Task: estimate the Boltzmann equation in r²SCAN, with As's mass set to 27 result for tetragonal AlAsO4 [No. 109] (temperature: 300, grain: 20, mass of: As, mass: 27.0).
Answer: mean lattice thermal conductivity in grains of 20 nm at 300 K by the Boltzmann equation in r2SCAN, with one element's mass changed 12.80 W/(m K)

Task: estimate the Boltzmann equation in r²SCAN+rVV10, with Si's mass set to 72.6 result for chalcopyrite MgN2Si [No. 122] (temperature: 300, grain: 20, mass of: Si, mass: 72.6).
Answer: mean lattice thermal conductivity in grains of 20 nm at 300 K by the Boltzmann equation in r2SCAN, with one element's mass changed 13.35 W/(m K)

Task: estimate the Boltzmann equation in r²SCAN, with Al's mass set to 69.7 result for tetragonal AlMnSi [No. 107] (temperature: 300, grain: 20, mass of: Al, mass: 69.7).
Answer: mean lattice thermal conductivity in grains of 20 nm at 300 K by the Boltzmann equation in r2SCAN, with one element's mass changed 7.62 W/(m K)

Task: estimate the Boltzmann equation in r²SCAN, with Ga's mass set to 27 result for YGa(BO3)2 [R-3] (temperature: 300, grain: 20, mass of: Ga, mass: 27.0).
Answer: mean lattice thermal conductivity in grains of 20 nm at 300 K by the Boltzmann equation in r2SCAN, with one element's mass changed 4.40 W/(m K)

Q: What does Boltzmann equation in r²SCAN+rVV10, with O's mass set to 21.1 give for wurtzite BeO (temperature: 300, grain: 20, mass of: O, mass: 21.1)?
A: The mean lattice thermal conductivity in grains of 20 nm at 300 K by the Boltzmann equation in r2SCAN, with one element's mass changed is 49.65 W/(m K).

Task: estimate the Boltzmann equation in r²SCAN, with Si's mass set to 12 result for cubic C7Si [No. 215] (temperature: 300, grain: 20, mass of: Si, mass: 12.0).
Answer: mean lattice thermal conductivity in grains of 20 nm at 300 K by the Boltzmann equation in r2SCAN, with one element's mass changed 40.18 W/(m K)

Task: estimate the Boltzmann equation in r²SCAN, with Hf's mass set to 91.2 result for trigonal HfN2Zn [No. 156] (temperature: 300, grain: 20, mass of: Hf, mass: 91.2).
Answer: mean lattice thermal conductivity in grains of 20 nm at 300 K by the Boltzmann equation in r2SCAN, with one element's mass changed 4.35 W/(m K)

Task: estimate the Boltzmann equation in r²SCAN, with Ga's mass set to 27 result for ZnGa2GeN4 [P-42m] (temperature: 300, grain: 20, mass of: Ga, mass: 27.0).
Answer: mean lattice thermal conductivity in grains of 20 nm at 300 K by the Boltzmann equation in r2SCAN, with one element's mass changed 11.07 W/(m K)

Q: What does Boltzmann equation in r²SCAN, with H's mass set to 19 give for cubic HLuO [No. 216] (temperature: 300, grain: 20, mass of: H, mass: 19.0)?
A: The mean lattice thermal conductivity in grains of 20 nm at 300 K by the Boltzmann equation in r2SCAN, with one element's mass changed is 5.08 W/(m K).

Task: estimate the Boltzmann equation in r²SCAN, with Zn's mass set to 24.3 result for orthorhombic Mg2O3Zn [No. 71] (temperature: 300, grain: 20, mass of: Zn, mass: 24.3).
Answer: mean lattice thermal conductivity in grains of 20 nm at 300 K by the Boltzmann equation in r2SCAN, with one element's mass changed 11.25 W/(m K)

Q: What does Boltzmann equation in r²SCAN, with Al's mass set to 45 give for rhombohedral AlB2O6Sc [No. 148] (temperature: 300, grain: 20, mass of: Al, mass: 45.0)?
A: The mean lattice thermal conductivity in grains of 20 nm at 300 K by the Boltzmann equation in r2SCAN, with one element's mass changed is 7.25 W/(m K).